DFT results

| Formula | Space group | Method | Hyperbolic window width [eV] | Mean imaginary dielectric constant ε₂ due to interband transitions at wavelengths of 800 to 2500 nm |
|---|---|---|---|---|
| Mg5Rh4Cu | P4/mmm | DFT (r2SCAN) | 0.00 | 29 |
| Sr3Ni2Ir7 | R-3m | DFT (r2SCAN) | 0.00 | 54 |
| YNiZn2 | Cmcm | DFT (r2SCAN) | 0.00 | 34 |
| CaPdZn$_{11}$ | #12 | DFT (r2SCAN) | 0.00 | 59 |
| ordered Mg$_{0.8}$Zn$_{0.2}$Ga | #123 | DFT (r2SCAN) | 0.00 | 37 |
| ScIrSn | #189 | DFT (r2SCAN) | 0.22 | 12 |
| Ti$_2$TaAu | #123 | DFT (r2SCAN) | 0.00 | 36 |
| YAu$_5$ | #189 | DFT (r2SCAN) | 0.00 | 31 |
| Ba$_3$Pd$_2$Ag$_4$ | #12 | DFT (r2SCAN) | 0.00 | 12 |
| Ca$_2$Cu$_2$Zn | #71 | DFT (r2SCAN) | 0.00 | 37 |
| SrPt$_2$SnSb | #11 | DFT (r2SCAN) | 0.00 | 35 |
| Ca$_2$Au$_3$Zn$_5$ | #115 | DFT (r2SCAN) | 0.00 | 47 |
| Ca$_2$Ag$_3$Ga | #8 | DFT (r2SCAN) | 0.00 | 44 |
| Ag$_2$Zn | #189 | DFT (r2SCAN) | 0.00 | 32 |
| La$_5$Cu$_4$Zn | #123 | DFT (r2SCAN) | 0.00 | 24 |
| Ca$_4$Ag$_3$Bi$_8$ | #115 | r2SCAN+rVV10 | 0.00 | 45 |
| Ti$_2$Nb$_3$Mo$_4$ | #164 | DFT (r2SCAN) | 0.00 | 54 |
| Y$_3$Rh$_2$Cu | #123 | DFT (r2SCAN) | 0.00 | 29 |
| Sr$_2$CuZn$_6$Al | #166 | DFT (r2SCAN) | 0.00 | 47 |
| ScHfNi$_2$Al$_4$ | #38 | DFT (r2SCAN) | 0.06 | 30 |
| Ti3Al5 | I4/mmm | DFT (r2SCAN) | 0.00 | 30 |
| In2SnBi | P4/mmm | r2SCAN+rVV10 | 0.00 | 46 |
| La$_3$PdAu$_2$Hg$_2$In | #38 | DFT (r2SCAN) | 0.00 | 35 |
| Ca$_2$NiAl$_3$ | #166 | DFT (r2SCAN) | 0.00 | 32 |
| Sr$_2$RhN$_2$ | #139 | DFT (r2SCAN) | 0.00 | 3.6 |
| Sr2RhIrAl4 | Amm2 | DFT (r2SCAN) | 0.00 | 31 |
| La6CSe5 | C2/m | r2SCAN+rVV10 | 0.00 | 8.1 |
| Au2SiSb | R-3m | DFT (r2SCAN) | 0.00 | 57 |
| Sr$_2$ScPt$_4$Zn$_3$ | #115 | DFT (r2SCAN) | 0.00 | 33 |
| RhInGa$_3$ | #1 | DFT (r2SCAN) | 0.00 | 44 |
| Mg$_3$Pd$_2$Cu | #123 | DFT (r2SCAN) | 0.00 | 22 |
| Sc2MgHf | R-3m | DFT (r2SCAN) | 0.00 | 43 |